Calculated properties

Li on the Mg site (LiMg) in tetragonal ordered Mg0.25Cd0.75Te (space group I-42m, #121) (under the most favorable growth conditions for the defect) was studied in r²SCAN+rVV10 with HSE06 band edges, where its defect formation energy at mid-gap equals 0.21 eV.

Al on the Zn site (AlZn) in hexagonal BaZn(BO3)F (space group P-6, #174) was studied in HSE06 hybrid DFT, where its ε(+/-) − E_v equals 5.01 eV and its E_c − ε(+/-) equals 0.46 eV.